DFT results

HSE06+SOC run on HgTe (No. 216), electrons as charge carriers finished: Seebeck coefficient (1e+18 cm⁻³ doping, 600 K) = -66 μV K⁻¹, Seebeck coefficient (1e+19 cm⁻³ doping, 600 K) = -82 μV K⁻¹
HSE06+SOC run on TiS3 (No. 63), electrons as charge carriers finished: Seebeck coefficient (1e+18 cm⁻³ doping, 600 K) = -598 μV K⁻¹, Seebeck coefficient (1e+19 cm⁻³ doping, 600 K) = -400 μV K⁻¹, Seebeck coefficient (1e+20 cm⁻³ doping, 600 K) = -210 μV K⁻¹, Seebeck coefficient (1e+21 cm⁻³ doping, 600 K) = -72 μV K⁻¹
HSE06+SOC run on Y2Hf2O5Se2 (I4/mmm), electrons finished: Seebeck coefficient (1e+18 cm⁻³ doping, 600 K) = -561 μV K⁻¹, Seebeck coefficient (1e+19 cm⁻³ doping, 600 K) = -365 μV K⁻¹, Seebeck coefficient (1e+20 cm⁻³ doping, 600 K) = -186 μV K⁻¹, Seebeck coefficient (1e+21 cm⁻³ doping, 600 K) = -62 μV K⁻¹
r2SCAN+SOC run on Ti2FeNiSb2 (R3m), electrons (remark: The undoped crystal's own electrons and holes change the coefficient by 10 μV/K or more up to 10¹⁹ per cm³ at 900 K, and the second set's often at heavier doping and lower temperature too. Those values hang on the gap, and on giving electrons and holes the same relaxation time. HSE06 gives these bands a gap of 1.50 eV) finished: Seebeck coefficient (1e+18 cm⁻³ doping, 600 K) = -828 μV K⁻¹, Seebeck coefficient (1e+19 cm⁻³ doping, 600 K) = -632 μV K⁻¹, Seebeck coefficient (1e+20 cm⁻³ doping, 600 K) = -434 μV K⁻¹, Seebeck coefficient (1e+21 cm⁻³ doping, 600 K) = -238 μV K⁻¹
r2SCAN+SOC run on pyrite-type PtSb2, hole transport (remark: The undoped crystal's own electrons and holes change the coefficient by 10 μV/K or more up to 10¹⁹ per cm³ at 300 K, up to 10²⁰ at 600 K and up to 10²⁰ at 900 K, and the second set's often at heavier doping and lower temperature too. Those values hang on the gap, and on giving electrons and holes the same relaxation time. HSE06 gives these bands a gap of 0.11 eV) finished: Seebeck coefficient (1e+18 cm⁻³ doping, 600 K) = 64 μV K⁻¹, Seebeck coefficient (1e+19 cm⁻³ doping, 600 K) = 82 μV K⁻¹, Seebeck coefficient (1e+20 cm⁻³ doping, 600 K) = 172 μV K⁻¹, Seebeck coefficient (1e+21 cm⁻³ doping, 600 K) = 86 μV K⁻¹
HSE06+SOC run on CdZnTeSe (No. 24), hole transport finished: Seebeck coefficient (1e+18 cm⁻³ doping, 600 K) = 557 μV K⁻¹, Seebeck coefficient (1e+19 cm⁻³ doping, 600 K) = 363 μV K⁻¹, Seebeck coefficient (1e+20 cm⁻³ doping, 600 K) = 190 μV K⁻¹, Seebeck coefficient (1e+21 cm⁻³ doping, 600 K) = 72 μV K⁻¹
r2SCAN+SOC run on BaMg5Si3 (No. 63), hole transport (remark: The undoped crystal's own electrons and holes change the coefficient by 10 μV/K or more up to 10¹⁹ per cm³ at 300 K, up to 10²⁰ at 600 K and up to 10²⁰ at 900 K, and the second set's often at heavier doping and lower temperature too. Those values, of which some even have their sign reversed, hang on the overlap, and on giving electrons and holes the same relaxation time. r2SCAN can close a real gap. HSE06 gives these bands a gap of 0.07 eV) finished: Seebeck coefficient (1e+18 cm⁻³ doping, 600 K) = -1 μV K⁻¹, Seebeck coefficient (1e+19 cm⁻³ doping, 600 K) = 13 μV K⁻¹, Seebeck coefficient (1e+20 cm⁻³ doping, 600 K) = 104 μV K⁻¹, Seebeck coefficient (1e+21 cm⁻³ doping, 600 K) = 62 μV K⁻¹
HSE06+SOC run on ZrP2Se6 (No. 146), electrons as charge carriers finished: Seebeck coefficient (1e+18 cm⁻³ doping, 600 K) = -728 μV K⁻¹, Seebeck coefficient (1e+19 cm⁻³ doping, 600 K) = -530 μV K⁻¹, Seebeck coefficient (1e+20 cm⁻³ doping, 600 K) = -332 μV K⁻¹, Seebeck coefficient (1e+21 cm⁻³ doping, 600 K) = -140 μV K⁻¹
r2SCAN+SOC run on Ca5Ga2As6 (No. 55), electrons as charge carriers (remark: The undoped crystal's own electrons and holes change the coefficient by 10 μV/K or more up to 10¹⁹ per cm³ at 600 K and up to 10¹⁹ at 900 K, and the second set's often at heavier doping and lower temperature too. Those values hang on the gap, and on giving electrons and holes the same relaxation time. r2SCAN usually makes a gap too narrow. HSE06 gives these bands a gap of 0.69 eV) finished: Seebeck coefficient (1e+18 cm⁻³ doping, 600 K) = -160 μV K⁻¹, Seebeck coefficient (1e+19 cm⁻³ doping, 600 K) = -314 μV K⁻¹, Seebeck coefficient (1e+20 cm⁻³ doping, 600 K) = -157 μV K⁻¹, Seebeck coefficient (1e+21 cm⁻³ doping, 600 K) = -26 μV K⁻¹
HSE06+SOC run on BiTa3O9 (No. 11), hole transport finished: Seebeck coefficient (1e+18 cm⁻³ doping, 600 K) = 718 μV K⁻¹, Seebeck coefficient (1e+19 cm⁻³ doping, 600 K) = 520 μV K⁻¹, Seebeck coefficient (1e+20 cm⁻³ doping, 600 K) = 323 μV K⁻¹, Seebeck coefficient (1e+21 cm⁻³ doping, 600 K) = 134 μV K⁻¹
r2SCAN+SOC run on Sr2SiSe2S2 (No. 11), hole transport finished: Seebeck coefficient (1e+18 cm⁻³ doping, 600 K) = 588 μV K⁻¹, Seebeck coefficient (1e+19 cm⁻³ doping, 600 K) = 391 μV K⁻¹, Seebeck coefficient (1e+20 cm⁻³ doping, 600 K) = 205 μV K⁻¹, Seebeck coefficient (1e+21 cm⁻³ doping, 600 K) = 61 μV K⁻¹
r2SCAN+SOC run on RuIn3 (No. 136), electrons as charge carriers (remark: The undoped crystal's own electrons and holes change the coefficient by 10 μV/K or more up to 10¹⁹ per cm³ at 600 K and up to 10²⁰ at 900 K, and the second set's often at heavier doping and lower temperature too. Those values, of which some even have their sign reversed, hang on the gap, and on giving electrons and holes the same relaxation time. HSE06 gives these bands a gap of 0.56 eV) finished: Seebeck coefficient (1e+18 cm⁻³ doping, 600 K) = 200 μV K⁻¹, Seebeck coefficient (1e+19 cm⁻³ doping, 600 K) = -142 μV K⁻¹, Seebeck coefficient (1e+20 cm⁻³ doping, 600 K) = -338 μV K⁻¹, Seebeck coefficient (1e+21 cm⁻³ doping, 600 K) = -171 μV K⁻¹
r2SCAN+SOC run on HoPO4 (No. 141), electrons as charge carriers finished: Seebeck coefficient (1e+18 cm⁻³ doping, 600 K) = -762 μV K⁻¹, Seebeck coefficient (1e+19 cm⁻³ doping, 600 K) = -564 μV K⁻¹, Seebeck coefficient (1e+20 cm⁻³ doping, 600 K) = -367 μV K⁻¹, Seebeck coefficient (1e+21 cm⁻³ doping, 600 K) = -180 μV K⁻¹
r2SCAN+SOC run on NbS2Br2 (No. 2), electrons as charge carriers finished: Seebeck coefficient (1e+18 cm⁻³ doping, 600 K) = -677 μV K⁻¹, Seebeck coefficient (1e+19 cm⁻³ doping, 600 K) = -479 μV K⁻¹, Seebeck coefficient (1e+20 cm⁻³ doping, 600 K) = -282 μV K⁻¹, Seebeck coefficient (1e+21 cm⁻³ doping, 600 K) = -99 μV K⁻¹
HSE06+SOC run on Li2O2 (No. 71), hole transport finished: Seebeck coefficient (1e+18 cm⁻³ doping, 600 K) = 708 μV K⁻¹, Seebeck coefficient (1e+19 cm⁻³ doping, 600 K) = 510 μV K⁻¹, Seebeck coefficient (1e+20 cm⁻³ doping, 600 K) = 316 μV K⁻¹, Seebeck coefficient (1e+21 cm⁻³ doping, 600 K) = 148 μV K⁻¹
r2SCAN+SOC run on Cu2ScGaO4 (No. 164), hole transport (remark: The undoped crystal's own electrons and holes change the coefficient by 10 μV/K or more up to 10¹⁸ per cm³ at 900 K, and the second set's often at heavier doping and lower temperature too. Those values hang on the gap, and on giving electrons and holes the same relaxation time. r2SCAN usually makes a gap too narrow. HSE06 gives these bands a gap of 2.50 eV) finished: Seebeck coefficient (1e+18 cm⁻³ doping, 600 K) = 860 μV K⁻¹, Seebeck coefficient (1e+19 cm⁻³ doping, 600 K) = 662 μV K⁻¹, Seebeck coefficient (1e+20 cm⁻³ doping, 600 K) = 463 μV K⁻¹, Seebeck coefficient (1e+21 cm⁻³ doping, 600 K) = 264 μV K⁻¹
r2SCAN+SOC run on Cu2AlBSe4 (I-4), holes finished: Seebeck coefficient (1e+18 cm⁻³ doping, 600 K) = 670 μV K⁻¹, Seebeck coefficient (1e+19 cm⁻³ doping, 600 K) = 473 μV K⁻¹, Seebeck coefficient (1e+20 cm⁻³ doping, 600 K) = 288 μV K⁻¹, Seebeck coefficient (1e+21 cm⁻³ doping, 600 K) = 141 μV K⁻¹
r2SCAN+SOC run on PbBAsO5 (No. 144), electrons as charge carriers finished: Seebeck coefficient (1e+18 cm⁻³ doping, 600 K) = -666 μV K⁻¹, Seebeck coefficient (1e+19 cm⁻³ doping, 600 K) = -467 μV K⁻¹, Seebeck coefficient (1e+20 cm⁻³ doping, 600 K) = -271 μV K⁻¹, Seebeck coefficient (1e+21 cm⁻³ doping, 600 K) = -91 μV K⁻¹
HSE06+SOC run on WMo3Se4S4 (No. 156), electrons as charge carriers finished: Seebeck coefficient (1e+18 cm⁻³ doping, 600 K) = -520 μV K⁻¹, Seebeck coefficient (1e+19 cm⁻³ doping, 600 K) = -323 μV K⁻¹, Seebeck coefficient (1e+20 cm⁻³ doping, 600 K) = -132 μV K⁻¹, Seebeck coefficient (1e+21 cm⁻³ doping, 600 K) = -56 μV K⁻¹
HSE06+SOC run on NaAlO2 (Pna21), electrons finished: Seebeck coefficient (1e+18 cm⁻³ doping, 600 K) = -476 μV K⁻¹, Seebeck coefficient (1e+19 cm⁻³ doping, 600 K) = -281 μV K⁻¹, Seebeck coefficient (1e+20 cm⁻³ doping, 600 K) = -112 μV K⁻¹
r2SCAN+SOC run on Ag6GeO4(SO4) (I41/amd), holes (remark: The undoped crystal's own electrons and holes change the coefficient by 10 μV/K or more up to 10²⁰ per cm³ at 300 K, up to 10²⁰ at 600 K and up to 10²¹ at 900 K, and the second set's often at heavier doping and lower temperature too. Those values, of which some even have their sign reversed, hang on the gap, and on giving electrons and holes the same relaxation time. r2SCAN usually makes a gap too narrow. HSE06 gives these bands a gap of 0.78 eV) finished: Seebeck coefficient (1e+18 cm⁻³ doping, 600 K) = -56 μV K⁻¹, Seebeck coefficient (1e+19 cm⁻³ doping, 600 K) = -47 μV K⁻¹, Seebeck coefficient (1e+20 cm⁻³ doping, 600 K) = 46 μV K⁻¹, Seebeck coefficient (1e+21 cm⁻³ doping, 600 K) = 62 μV K⁻¹
HSE06+SOC run on Pb2VO2F5 (No. 2), electrons as charge carriers finished: Seebeck coefficient (1e+18 cm⁻³ doping, 600 K) = -745 μV K⁻¹, Seebeck coefficient (1e+19 cm⁻³ doping, 600 K) = -547 μV K⁻¹, Seebeck coefficient (1e+20 cm⁻³ doping, 600 K) = -348 μV K⁻¹, Seebeck coefficient (1e+21 cm⁻³ doping, 600 K) = -151 μV K⁻¹
r2SCAN+SOC run on B4C (No. 8), electrons as charge carriers finished: Seebeck coefficient (1e+18 cm⁻³ doping, 600 K) = -696 μV K⁻¹, Seebeck coefficient (1e+19 cm⁻³ doping, 600 K) = -498 μV K⁻¹, Seebeck coefficient (1e+20 cm⁻³ doping, 600 K) = -303 μV K⁻¹, Seebeck coefficient (1e+21 cm⁻³ doping, 600 K) = -132 μV K⁻¹
HSE06+SOC run on Ba2GeTe2S2 (No. 11), electrons as charge carriers finished: Seebeck coefficient (1e+18 cm⁻³ doping, 600 K) = -552 μV K⁻¹, Seebeck coefficient (1e+19 cm⁻³ doping, 600 K) = -356 μV K⁻¹, Seebeck coefficient (1e+20 cm⁻³ doping, 600 K) = -177 μV K⁻¹, Seebeck coefficient (1e+21 cm⁻³ doping, 600 K) = -55 μV K⁻¹